First-principles data

transition-state theory on PBEsol with r2SCAN+rVV10's prefactor gives a single Ru adatom at an A step (with a square microfacet) of Cu(111) (remark: the same calculation in r2SCAN+rVV10 missed its lab check on barriers; the adatom is metastable, as it's lower once it enters or rearranges the surface; the prefactor is assumed, and may be tenfold off; only a scale, as the barrier is under 3 kT) a per-path rate constant for interlayer exchange down the step at 25 °C of 2.7e+11 s⁻¹, a per-path rate constant for interlayer exchange down the step at 100 °C of 3.8e+11 s⁻¹, a per-path rate constant for interlayer exchange down the step at 250 °C of 5.6e+11 s⁻¹ and a per-path rate constant for interlayer exchange down the step at 400 °C of 6.9e+11 s⁻¹.

transition-state theory on r2SCAN+rVV10 with PBEsol's prefactor predicts that an isolated Rh adatom at an Cu-alloyed B-type step edge on Rh(111) (Cu in alternate edge sites) (remark: this method missed its lab check on barriers; the adatom is metastable, as it's lower once it enters or rearranges the surface; the slab's magnetism may be an artefact; the added element's arrangement is assumed; the prefactor is assumed, and may be tenfold off) has a per-path rate constant for interlayer exchange down the step at 25 °C of 9.5e+10 s⁻¹.